First-principles data

crystal  symmetry  theory  total magnetic moment per atom [μB per atom]
alpha-sodium thioantimonate  -  r2SCANh  0.00
Cs1 Se3 Ta1  P63/mmc  DFT-HSE06  0.00
F1 K2 O3 Ta1  I4mm  r2SCAN+rVV10  0.00
Ti6RhZn  Pm-3  DFT-PBE  0.00
La1 Pt2 Sn2  Pmmn  DFT-r2SCAN  0.00
F5 K1 O1 W1  I4mm  r2SCAN+rVV10  0.00
Cs1 Se2 Zr1  R-3m  r2SCAN+rVV10  0.00
Ag3 K3 P2  R-3m  DFT-PBE  0.00